Ru(0001) surface with a 1/4 ML p(2×2) oxygen adlayer in hcp hollow sites, Nb atom (bonded to 5 Cl, and to O of the surface) of intact adsorbed NbCl5, coverage 0.99 per nm² by PBEsol ΔSCF on r²SCAN+rVV10 geometries (remark: not checked against measurements; less sure for a transition metal in a compound) → work-function-corrected Nb 3d5/2 binding energy shift vs. Nb with 5 bonded Cl neighbours in NbCl$_{5}$ vapour (Φ of the adsorbate-free surface added) -4.12 eV